Simulation summary

Experiment gives CdO (Fm-3m) a mean surface energy of 0.5 J/m² (rough surface enthalpy from heat of dissolution of powder, heat of solution calorimetry). When the CdO(0001) surface [P6<sub>3</sub>/mmc, No. 194] (slab thickness = 11.8 Å) is calculated with r2SCAN meta-GGA, the specific surface energy is 0.64 J/m2.
When the (11-20) surface of Ag3Cu [R-3m] (12.7 Å film) is calculated with PET-OMat-S (machine-learned potential), the specific surface energy is 0.89 J/m2.
When the InCu<sub>2</sub>Se<sub>2</sub>S(010) surface [Cc, No. 9] (slab thickness = 5.9 Å) is calculated with HSE12s (remark: doubtful: it includes the strain energy of another functional's geometry), the specific surface energy is 0.50 J/m2.
When the Ga<sub>3</sub>In<sub>2</sub>PAs<sub>4</sub>(100) surface [Imm2, No. 44] (slab thickness = 8.2 Å) is calculated with r2SCAN+rVV10+SOC (remark: doubtful: it includes the strain energy of another functional's geometry), the specific surface energy is 0.77 J/m2.
When the MgBa<sub>2</sub>AsSb(100) surface [Cmc2<sub>1</sub>, No. 36] (slab thickness = 4.7 Å) is calculated with SG4 (remark: doubtful: it includes the strain energy of another functional's geometry), the specific surface energy is 0.55 J/m2.
When the (11-20) surface of Au2InSn [R3m] (5.9 Å film) is calculated with DFT (PBEsol), the specific surface energy is 0.66 J/m2.
When the (110) surface of Sc5RhPd4 [P4/mmm] (9.2 Å film) is calculated with r2SCAN+SOC (remark: doubtful: it includes the strain energy of another functional's geometry), the specific surface energy is 1.35 J/m2.
When the SnIn<sub>4</sub>Te<sub>5</sub>(110) surface [I4/mmm, No. 139] (slab thickness = 12.4 Å) is calculated with r2SCAN+SOC (remark: doubtful: it includes the strain energy of another functional's geometry), the specific surface energy is 0.19 J/m2.
When the NiV<sub>5</sub>(010) surface [Cmmm, No. 65] (slab thickness = 6.0 Å) is calculated with MACE-MPA-0 (machine-learned potential), the specific surface energy is 2.76 J/m2.
When the CoMoNb<sub>2</sub>(110) surface [Fm-3m, No. 225] (slab thickness = 8.8 Å) is calculated with r2SCAN meta-GGA (remark: doubtful), the specific surface energy is 2.56 J/m2.
When the FeSrO<sub>2</sub>Cl(010) surface [C2/m, No. 12] (slab thickness = 7.8 Å) is calculated with CHGNet 0.3.0 (machine-learned potential) (remark: not the ground state), the specific surface energy is 0.40 J/m2.
When the Hf<sub>5</sub>C<sub>4</sub>N(110) surface [I4/m, No. 87] (slab thickness = 10.3 Å) is calculated with PET-OMat-S (machine-learned potential), the specific surface energy is 2.66 J/m2.
We ran MACE-MPA-0 (machine-learned potential) on the Sn<sub>2</sub>CaTe<sub>3</sub>(11-20) surface [P-3m1, No. 164] (slab thickness = 11.1 Å) and found that its specific surface energy is 0.36 J/m2.
When the Al<sub>3</sub>Ga<sub>2</sub>Mg<sub>2</sub>(100) surface [C2/m, No. 12] (slab thickness = 4.7 Å) is calculated with HSE06 hybrid DFT (remark: doubtful: it includes the strain energy of another functional's geometry), the specific surface energy is 0.83 J/m2.
We ran PET-OMAD-S (machine-learned potential) on the PdIrRu(11-20) surface [P3m1, No. 156] (slab thickness = 5.4 Å) and found that its specific surface energy is 2.79 J/m2.
When the Al<sub>2</sub>NiRu<sub>2</sub>(110) surface [I4mm, No. 107] (slab thickness = 8.3 Å) is calculated with WC (remark: doubtful: it includes the strain energy of another functional's geometry), the specific surface energy is 2.15 J/m2.
We ran r2SCAN+rVV10 on the Sn<sub>2</sub>Mg<sub>2</sub>GeO<sub>8</sub>(100) surface [C2/m, No. 12] (slab thickness = 5.0 Å) and found that its specific surface energy is 0.82 J/m2.
We ran r2SCAN+SOC on the (100) surface of YSc2ZrSb2 [I4mm] (4.2 Å film) (remark: doubtful: it includes the strain energy of another functional's geometry) and found that its specific surface energy is 1.25 J/m2.
We ran r2SCAN meta-GGA on the Al<sub>5</sub>Cu<sub>2</sub>Ni<sub>2</sub>Ru(110) surface [P4/mmm, No. 123] (slab thickness = 6.3 Å) and found that its specific surface energy is 1.67 J/m2.
When the Rh<sub>5</sub>HfY<sub>4</sub>(110) surface [P4/mmm, No. 123] (slab thickness = 4.7 Å) is calculated with HSE06 hybrid DFT (remark: doubtful: it includes the strain energy of another functional's geometry), the specific surface energy is 1.28 J/m2.
We ran r2SCAN meta-GGA on the Al<sub>2</sub>IrTi(100) surface [I-4m2, No. 119] (slab thickness = 11.7 Å) and found that its specific surface energy is 1.95 J/m2.
When the (110) surface of Zr2Pd2AlSb [I-42d] (4.4 Å film) is calculated with DFT (PBEsol), the specific surface energy is 1.75 J/m2.
When the L21 AlNi<sub>2</sub>Ta(110) surface (slab thickness = 10.5 Å) is calculated with EAM (force field), the specific surface energy is 1.55 J/m2.
When the (010) surface of CuNiSbS3 [P212121] (3.7 Å film) is calculated with PET-OMat-S (machine-learned potential), the specific surface energy is 0.43 J/m2.
We ran r2SCAN meta-GGA on the (010) surface of Ti3VC2N2 [C2/m] (4.5 Å film) and found that its specific surface energy is 3.22 J/m2.
We ran DFT-LDA on the Al<sub>3</sub>Pt(100) surface [Pnma, No. 62] (slab thickness = 13.7 Å) (remark: doubtful: it includes the strain energy of another functional's geometry) and found that its specific surface energy is 1.74 J/m2.
In the lab, Se (P3121) shows a mean surface energy of 0.291 J/m² (sessile drop). When the Se(111) surface [Pm-3m, No. 221] (slab thickness = 16.1 Å) is calculated with vdW-DF3-opt1, the specific surface energy is 0.65 J/m2.
We ran EAM (force field) on the Ni<sub>7</sub>PdFe<sub>4</sub>(001) surface [P-1, No. 2] (slab thickness = 6.1 Å) and found that its specific surface energy is 1.55 J/m2.
We ran r2SCAN meta-GGA on the VZnO<sub>3</sub>(010) surface [Cmcm, No. 63] (slab thickness = 20.3 Å) and found that its specific surface energy is 0.81 J/m2.
We ran PET-OMAD-S (machine-learned potential) on the Ir<sub>2</sub>HfSc(100) surface [I4/mmm, No. 139] (slab thickness = 4.4 Å) and found that its specific surface energy is 1.78 J/m2.
We ran SevenNet-l3i5 (machine-learned potential) on the InAu<sub>2</sub>Ca(10-10) surface [P6<sub>3</sub>/mmc, No. 194] (slab thickness = 8.1 Å) and found that its specific surface energy is 0.68 J/m2.
When the NbLaO<sub>4</sub>(010) surface [P2/c, No. 13] (slab thickness = 17.0 Å) is calculated with HSEsol+SOC (remark: doubtful: it includes the strain energy of another functional's geometry), the specific surface energy is 1.19 J/m2.